- Ga₂ScB₃P₆ (P3m1): GGA-PBE (remark: doubtful) density of states N(E) averaged over approximately E_F ± 0.4 eV 0.220 states/eV per atom
- ordered CoGe₀.₅Si₀.₅ (P2₁), -1% uniaxial strain parallel to [001]: revPBE density of states N(E) averaged over approximately E_F ± 0.4 eV 0.436 states/eV per atom
- MoReS₂Se₂ (P3m1): PBE+D3(BJ) density of states N(E) averaged over approximately E_F ± 0.4 eV 0.423 states/eV per atom
- Pd₂NiB₃ (Cmcm), +1% uniaxial strain parallel to [010]: GGA-PBEsol density of states N(E) averaged over approximately E_F ± 0.4 eV 0.315 states/eV per atom, energy relative to the unstrained structure 0.580 meV/atom, uniaxial stress (tension positive) 2.023 GPa